SiMe3(OMe) adsorbed on bare monoclinic ZrO2(-111), coverage 0.75 per nm², reacted: split into SiC3H9 (on O) and CH3O (on Zr), 1 Si-O bond opened; HSE06-D3//r2SCAN+rVV10 (remark: not checked against measurements; other products may be lower); reaction energy for chemisorption from the gas, with reaction at the surface (negative = exothermic): -2.37 eV
acetylacetone (enol) adsorbed on bare anatase TiO2(001), coverage 0.78 per nm², reacted: split into C5H7O2 (on O and Ti) and H (on O), 1 O-H bond opened; rev-vdW-DF2//r2SCAN+rVV10 (remark: the real surface's reconstruction is left out; the surface is metastable, as it has a lower form; other products may be lower); reaction energy for chemisorption from the gas, with reaction at the surface (negative = exothermic): -2.72 eV